DFT results

crystal & symmetry & case & method & density of states N(E) averaged over approximately E$_{F}$ ± 0.2 eV [states/eV per atom] \\
\hline
BaCaSnBiO6 & F-43m & at 9 GPa & LDA & 0.100 \\